{"formula": "CF2C(O)CHC(CF3)(O)O on Cu(111)", "xc": "rev-vdW-DF2", "shortest O–Cu bond length between adsorbate and surface [angstrom]": 1.99, "shortest C–Cu bond length between adsorbate and surface [angstrom]": 2.02, "length of the longest O-C bond within the adsorbed species [angstrom]": 1.44, "r_max(C–C), adsorbate-internal bonds [angstrom]": 1.56, "length of the longest C-F bond within the adsorbed species [angstrom]": 1.38}